DFT results

crystal & space group & functional & work function [eV] \\
\hline
ZnCr₂Te₄ (111) & Fd3̄m & DFT (r2SCAN) & 4.70 \\